At the DFT (PBEsol) level, a neutral uranium monovacancy in Ba2CaUO6 in P2_1/c (simulation box of 40 atoms) shows a total magnetic moment per cell of 6 Bohr magnetons and a maximum local spin moment of 0.933 Bohr magnetons.